DFT results

Q: What does HSE06 give for a carbon self-interstitial complexed with substitutional arsenic in C in Fd-3m, cubic (charge +2, spin 1/2, about Cs symmetry, nucleus: C with 3 C at 1.40 to 1.49 Å and 1 As at 1.82 Å, 2.15 Å from the atom with the most spin)?
A: The A(¹³C) principal value (smallest in magnitude) is 65.6 MHz, the A(¹³C) principal value (second largest in magnitude) is 68.5 MHz, the ¹³C hyperfine principal value A_zz (largest in magnitude) is 100 MHz and the core contribution to A_iso(¹³C) is -11.2 MHz.